Calculated properties

Within LDA + Kubo-Greenwood on PBEsol geometries, randomly placed Ru vacancies in RuAl (space group Pm-3m) (2.8 per 100 lattice sites, or 6% of the Ru sites, atoms at rest, averaged over directions) (remark: not checked against measurements) is found to have a residual resistivity of 18.8 μΩ cm and a residual resistivity per defect concentration of 6.6 μΩ cm per % of sites.
Within LDA + Kubo-Greenwood on PBEsol geometries, random substitution of aluminum by lutetium in Al₂Lu (space group Fd3̄m) (c = 5.9/100 per lattice site, or 9% relative to Al sites only, static ions, directional average) (remark: not checked against measurements) is found to have a residual resistivity of 127 μΩ cm and a residual resistivity per defect concentration of 22 μΩ cm per % of sites.
Random substitution of niobium by silicon in NbSi₂ (space group P6₂22) (c = 5.8/100 per lattice site, or 17% relative to Nb sites only, static ions, directional average) was studied in r2SCAN + Kubo-Greenwood on PBEsol geometries (remark: not checked against measurements; many defects may have changed form on relaxing), where its residual resistivity equals 196 μΩ cm and its residual resistivity per defect concentration equals 34 μΩ cm per % of sites.
Randomly placed P atoms on Cu sites in Cu (space group Fm-3m) (5.8 per 100 lattice sites, atoms at rest, averaged over directions) was studied in PBEsol + Kubo-Greenwood (remark: not checked against measurements), where its residual resistivity equals 32.1 μΩ cm and its residual resistivity per defect concentration equals 5.6 μΩ cm per % of sites.
Within r2SCAN + Kubo-Greenwood on PBEsol geometries, randomly distributed O interstitials in TiSi₂ (space group Cmcm) (3.0 defects per 100 lattice sites, static lattice, directionally averaged) (remark: not checked against measurements) is found to have a residual resistivity of 89.6 μΩ cm and a residual resistivity per defect concentration of 30 μΩ cm per % of sites.
Randomly distributed N interstitials in Ta (space group Im3̄m) (6.0 defects per 100 lattice sites, static lattice, directionally averaged) was studied in LDA + Kubo-Greenwood on PBEsol geometries (remark: not checked against measurements), where its residual resistivity equals 27.3 μΩ cm and its residual resistivity per defect concentration equals 4.5 μΩ cm per % of sites.
Antisite mixing between the sublattices of CuAl (space group C2/m) (direction-averaged, atomic motion neglected, long-range order 0.76, ordered limit 1, random limit 0) was studied in r2SCAN + Kubo-Greenwood on PBEsol geometries (remark: not checked against measurements), where its residual resistivity equals 25.7 μΩ cm.
Within r2SCAN + Kubo-Greenwood on PBEsol geometries, random substitution of hafnium by tungsten in HfN (space group Fm3̄m) (c = 2.9/100 per lattice site, or 6% relative to Hf sites only, static ions, directional average) (remark: not checked against measurements) is found to have a residual resistivity of 23.0 μΩ cm and a residual resistivity per defect concentration of 8.0 μΩ cm per % of sites.